Simulation summary

Cu3O (space group P-31m), at 6 GPa; HSE06 (remark: doubtful); calculated band gap 0.3 eV
ScNaSe2 (space group R3m); optB88-vdW; volume per atom 26 Å³/atom
GdSeF (space group P4/nmm); r²SCAN; enthalpy of formation -3.2 eV atom⁻¹
Pb2NiF6 (space group P-3); BEEF-vdW; electron effective mass m* 2.82 m_e
AuSnAs (space group P3m1); RPA@r2SCAN; enthalpy of formation 0.0 eV atom⁻¹
IrRhAl2 (space group Cmme); PET-OMAD-S (machine-learned potential) (remark: without LO-TO splitting); highest optical phonon frequency at Γ 408 cm⁻¹
HfZr2C3 (space group P3m1), -1.6% biaxial strain parallel to (0001); SevenNet-l3i5 (machine-learned potential); volume per atom 16 Å³/atom
ordered CdS0.8Se0.2 (space group Cm), +3% [010] uniaxial strain; HSE06; volume per atom 26 Å³/atom